Calculated properties

Q: What does r2SCAN give for SrCu2Sb2 (space group P4/nmm)?
A: The nearest neighbours (Cu–Sb) is 2.57 Å and the nearest neighbours (Sr–Sb) is 3.43 Å.

Task: estimate the HSE06 result for VCrSrO5 (space group #15).
Answer: calculated band gap 2.18 eV

Q: What does r²SCAN+rVV10 give for LiMgBrCl2 (space group P21/m)?
A: The field gradient Vzz (Li) is 0.03 ×10²¹ V/m², the field gradient's asymmetry (Li) is 0.03, the quadrupole coupling size (Li) is 0.029 MHz, the highest NQR line (Li) is 0.014 MHz, the field gradient Vzz (Mg) is -0.48 ×10²¹ V/m² and the field gradient's asymmetry (Mg) is 0.66.

Task: estimate the r2SCAN result for Sn3LaBa4O12 (space group #229).
Answer: absorption of a small sphere in water (400 to 700 nm) 0.57 μm²/μm³ and absorption of a small sphere in water (700 to 1350 nm) 2.3 μm²/μm³